Simulation summary

At the the RPA on the rivals' mixture (on r²SCAN's orbitals) level, Ti3Ru3OsSb2 (space group R3m) shows an energy above the rivals' mixture by the RPA of 42 meV per atom.